## scandium trialuminide (No. 221), isolated 1.18 nm thick (111) slab, 5 atomic layers, with 3.5 Cl atoms/nm² adsorbed in an ordered layer on the top face
RPBE on rescaled r²SCAN geometries results
density of states at the Fermi level (per atom of the conductor): 0.452 states/(eV atom)

## phosphorus at the Σ3 (111) coherent twin boundary with a [1-10] tilt axis in fcc iridium, substituting for Ir, 3.12 solute atoms per nm²
PBEsol+SOC + Landauer transport results
remark: the same calculation in r2SCAN missed its lab check on pure metals' clean boundaries; may not be converged
specific resistance added to the clean boundary's: 0.293 fΩ m²
specific resistance: 0.430 fΩ m²
mean electron reflection probability: 43.9 %
Landauer conductance per area: 1.019 ×10¹⁵ S/m²

## α-cristobalite SiO2(101) with 4.9 Q3 silanols (single Si-OH) per nm², reaction O-Hf(C5H5)2Cl* + H2O → O-Hf(C5H5)2(OH)* + HCl (co-reactant's ligand exchange; following O-H* + HfCp2Cl2 → O-Hf(C5H5)2Cl* + HCl; the grafted Hf is bonded to one O of the surface), 1.63 nm² cell
transition-state theory on ωB97M-V//r²SCAN+rVV10 results
remark: r2SCAN+rVV10 missed its lab check on barriers; a higher saddle may lie on the way; the products lie above the transition state
log10 of the rate of crossing the barrier in s⁻¹ (from the gas at 1 Torr, per free site, 100 °C): -6.0
log10 of the rate of crossing the barrier in s⁻¹ (from the gas at 1 Torr, per free site, 200 °C): -4.4
log10 of the rate of crossing the barrier in s⁻¹ (from the gas at 1 Torr, per free site, 300 °C): -3.3
log10 of the rate of crossing the barrier in s⁻¹ (from the gas at 1 Torr, per free site, 400 °C): -2.6
log10 of the rate constant of crossing the barrier in s⁻¹ (from the adsorbed state, 100 °C): -2.5
log10 of the rate constant of crossing the barrier in s⁻¹ (from the adsorbed state, 200 °C): 0.7

## F/NH-terminated β-Si3N4(0001) surface (6.0 F and 6.0 NH per nm²) after replacement of 0.7 N atoms per nm² with 3 F each, reaction N(surface) + 3 HF(g) → 3 F(surface) + NH3(g), 1.50 nm² cell
r²SCAN+rVV10 results
remark: not checked against measurements; a rebuilt layer, which a real surface needn't reach
mean reaction energy (from zero up to this coverage): -2.65 eV

## the gas-phase reaction BMe2I → BMeI + Me
a collision-limit estimate on PBE0-D3(BJ) results
remark: not checked against measurements
log10 of an upper bound on the high-pressure rate constant in s⁻¹ (200 °C): -28.1
log10 of an upper bound on the high-pressure rate constant in s⁻¹ (300 °C): -19.9
log10 of an upper bound on the high-pressure rate constant in s⁻¹ (400 °C): -14.2

## carbon (No. 227), Ni on a lattice site (NiC), net spin 1 μB at charge +1 and 2 μB at charge 0
DD-r²SCAN results
remark: the spin is unsure; such values missed their lab check
emission width at 0 K (electron capture at charge +1): 0.22 eV
emission width at 0 K (hole capture at charge 0): 0.23 eV

## clean Si0.5Ge0.5(001)-(2×1) surface, pseudomorphically strained to Si (−2.0% strain), reaction SiH3CH3(g) → SiH2CH3* + H* (dissociative adsorption; SiH2CH3 goes to the Si atom and H to the Ge atom) at the two atoms of one dimer (bare Si and bare Ge), 2.36 nm² cell
rev-vdW-DF2//r²SCAN+rVV10 results
remark: r2SCAN+rVV10 missed its lab check on barriers; one random arrangement of the alloy
activation barrier (from the adsorbed state): 0.61 eV
transition-state energy (relative to the separated reactants): 0.19 eV
reverse barrier: 1.83 eV
overall barrier (largest rise from any state to a later one): 0.61 eV

## gaseous Ta(OMe)2, name: dimethoxotantalum
ωB97M-V//ωB97X-D3(BJ) results
remark: a ground state's spin is unsure
Ta 6s share of the orbital emptied by vertical ionization: 67 %
Ta 5d share of the orbital emptied by vertical ionization: 31 %
root-mean-square radius of the orbital emptied by vertical ionization: 1.8 Å

## gaseous WOCl, name: chlorooxotungsten
binary-encounter-Bethe (BEB) theory on Hartree-Fock orbitals with an ωB97M-V threshold results
remark: not checked against measurements; Hartree-Fock's electronic state may differ from DFT's
total electron-impact ionization cross section at 70 eV: 8.73 Å²
total electron-impact ionization cross section at 100 eV: 8.58 Å²
total electron-impact ionization cross section at 200 eV: 6.94 Å²
total electron-impact ionization cross section at 500 eV: 4.15 Å²
total electron-impact ionization cross section at 1000 eV: 2.54 Å²

## the gas-phase dissociative electron attachment e⁻ + AsHPh → AsH + Ph⁻
CCSD(T)//ωB97X-D3(BJ) results
remark: not checked against measurements
thermochemical threshold energy at 0 K: 1.93 eV

## a-Al2O3 surface, F surface density 7.2 nm⁻², reaction Al(CH3)* + F* + CH4(g) → Al(CH3)2* + HF(g) at a top Al atom (originally bonded to 2 O and 2 F), 1.11 nm² cell
HSE06-D3(BJ)//r²SCAN+rVV10 results
remark: not checked against measurements; a state may be metastable; one patch of a glass that a learned potential made; the surface is metastable, as it has a lower form
reaction energy of the ligand's uptake: 2.28 eV

## reaction Mo((CH3)3CNH)(NH2)* + H* → Mo(NH2)* + (CH3)3CNH2* on Mo/N-terminated β-Mo2N(001)
harmonic transition-state theory on RPBE//rev-vdW-DF2 results
remark: the program warned about an electronic state; only an estimate, as no saddle converged
log10 of the forward rate constant in s⁻¹ (200 °C, per site at unit coverages): -5.9
log10 of the forward rate constant in s⁻¹ (300 °C, per site at unit coverages): -2.5
log10 of the forward rate constant in s⁻¹ (400 °C, per site at unit coverages): -0.1

## dissociative ionization of gaseous LaH2(NH2) by electron impact to give LaH2 + NH2⁺ + 2 e⁻
r²SCAN-D4//ωB97X-D3(BJ) results
remark: not checked against measurements
thermochemical threshold energy at 0 K: 15.05 eV

## a-InGaZnO4 at a low density of 4.75 g/cm³, H atom (of a hydroxyl; nearest O at 1.002 and 1.59 Å; its O has Ga at 1.88 Å (which has 4 O), In at 2.14 Å (5 O)) at interstitial H (charge -1; as a hydroxyl; nearest metals Ga at 2.4 Å, Zn at 2.7 Å, In at 2.7 Å, In at 2.9 Å and Ga at 2.9 Å)
LAK on r²SCAN geometries results
remark: such values missed their lab check, which had only other elements; a learned potential made the glass; it may ionize in a larger cell; metals trap two of the electrons, and in HSE06 such forms are almost never as stable as charge +1
quadrupole coupling C_Q of ²H: 0.182 MHz
field-gradient asymmetry η: 0.14

## electron-attachment-induced cleavage of vapor-phase AlF2I into neutral AlFI and the atomic fluorine anion
PBE0-D3(BJ)//ωB97X-D3(BJ) results
remark: not checked against measurements
thermochemical threshold energy at 0 K: 3.05 eV

## free pair of neutral oxygen and nickel atoms, lowest electronic state found, spin-unrestricted
scalar-relativistic r²SCAN results
net number of unpaired spins (0.4 Å apart): 2
net number of unpaired spins (0.45 Å apart): 2
net number of unpaired spins (0.5 Å apart): 2
net number of unpaired spins (0.6 Å apart): 2
net number of unpaired spins (0.7 Å apart): 2
net number of unpaired spins (0.8 Å apart): 2